DFT results

Q: What does r2SCAN+rVV10 give for a single W adatom on Mo(110) with both in-plane lattice constants reduced by 1.5%?
A: The distance to the nearest Mo atom (at the easiest hop's saddle) is 2.35 Å, the height above the clean surface's outermost atom (at the easiest hop's saddle) is 1.84 Å, the Bader charge (at the easiest hop's saddle) is -0.17 e and the magnitude of its Hirshfeld spin moment (at the easiest hop's saddle) is 0.00 μB.